First-principles data

the reaction cyclo[CH(SiCl3)CHCHCHCH]* → cyclo[CH(SiCl2)CHCHCHCH]* + Cl* on Si-terminated C49-TiSi2(021) (axes a < c < b) | rev-vdW-DF2 (remark: DFT didn't follow the whole path) | Si-Cl bond length in the transition state (breaking bond) 2.16 Å | modulus of the imaginary harmonic frequency of the transition structure on a rigid slab 94 cm^-1 | net Bader charge of the adsorbate at the transition state -2.51 e | zero-point energy contribution to the forward activation barrier -0.03 eV